Within r2SCAN+rVV10, a P substitutional on S (PS) (site 4 of 5) in 15R-zinc sulfide (site fraction 1/20) (remark: doubtful: the moment doesn't fit the electron count, so bands are partly filled on this k-mesh) is found to have a net spin magnetization integrated over the cell of 0.714 μB and a largest on-site spin moment of 0.178 μB.
Within GGA-PBE, a Cu substitutional on Fe (CuFe) in L12 Ni<sub>3</sub>Fe (site fraction 1/8) (remark: doubtful) is found to have a net spin magnetization integrated over the cell of 34.54 μB.
Ta substituting for Sn (site 2 of 2) in Ti2Sn2S7Se (P3m1) (1 in 6) was studied in GGA-PBE (remark: doubtful), where its net spin magnetization integrated over the cell equals 0.000 μB and its largest on-site spin moment equals 0.000 μB.
A B substitutional on Si (BSi) in ordered Sn<sub>0.5</sub>Ge<sub>1.5</sub>SiN<sub>4</sub> (Imm2) (site fraction 1/4) was studied in GGA-PBEsol, where its net spin magnetization integrated over the cell equals 1 μB and its largest on-site spin moment equals 0.219 μB.